Calculated properties

compound; space group; functional; result
Sc2InAl intermetallic; #47; r2SCAN; "electrons per atom (filled shells, Al 3p) 2.4; band centre from the Fermi level (filled shells, Al 3p) -2.49 eV"
Ba3BiP; Pnma; r²SCAN+rVV10; "electrons per atom (filled shells, P 3p) 5.0; band centre from the valence band top (filled shells, P 3p) -0.77 eV"
lanthanum fluoride sulfide; #187; r2SCAN; "electrons per atom (filled shells, F 2p) 5.4; band centre from the valence band top (filled shells, F 2p) -5.12 eV"
tin molybdenum fluoride SnMoF6; #12; r²SCAN+U; "electrons per atom (filled shells, Sn 5s) 1.9; band centre from the valence band top (filled shells, Sn 5s) -3.42 eV; electrons per atom (filled shells, Sn 5p) 0.6; band centre from the valence band top (filled shells, Sn 5p) -5.51 eV; electrons per atom (filled shells, Mo 4d) 3.4; band centre from the valence band top (filled shells, Mo 4d) -4.07 eV"
cerium magnesium iodide CeMgI6; #162; r²SCAN+rVV10; "electrons per atom (filled shells, Ce 5d) 2.2; electrons per atom (filled shells, Ce 4f) 1.1; band centre from the valence band top (filled shells, Ce 4f) -0.86 eV; electrons per atom (filled shells, I 5p) 5.3; band centre from the valence band top (filled shells, I 5p) -1.53 eV"
C6H6N2O2; #14; r²SCAN+rVV10; "electrons per atom (filled shells, N 2p) 3.8; band centre from the valence band top (filled shells, N 2p) -5.83 eV"
CaPd2Au; P4/mmm; r2SCAN; "electrons per atom (filled shells, Pd 4d) 9.6; band centre from the Fermi level (filled shells, Pd 4d) -2.27 eV; electrons per atom (filled shells, Au 5d) 9.8; band centre from the Fermi level (filled shells, Au 5d) -4.33 eV"
La2Ni2Zn intermetallic; #71; r2SCAN; "electrons per atom (filled shells, La 5d) 2.6; band centre from the Fermi level (filled shells, La 5d) -2.07 eV; electrons per atom (filled shells, La 4f) 0.2; band centre from the Fermi level (filled shells, La 4f) -1.56 eV; electrons per atom (filled shells, Ni 3d) 8.9; band centre from the Fermi level (filled shells, Ni 3d) -1.86 eV"